Computed values

| Compound | System | Method | Remark | IR intensity per cell from the dynamic dipole normal to the surface [km/mol] |
|---|---|---|---|---|
| 2×1-reconstructed (100) face of silicon with each row consisting of identically oriented NH2–Si–Si–H dimers | band of the wag of NH2 bonded to Hf and Si (one mode per cell) at the reacting site after the step N-H* + HfCl4 → N-HfCl3* + HCl, in-plane cell area of 1.2 nm² | rev-vdW-DF2 | not checked against measurements; the product may have lower forms | 16 |
| α-cristobalite SiO2(101) with a single-silanol density of 4.9 nm⁻² | band of the bend of OH bonded to Si (the highest in wavenumber of 3 such; one mode per cell) at the reacting site after the step O-H* + Hf(OMe)4 → O-Hf(OMe)3* + MeOH, in-plane cell area of 1.6 nm² | DFT (PBEsol) | not checked against measurements; the product may have lower forms | 3.6 |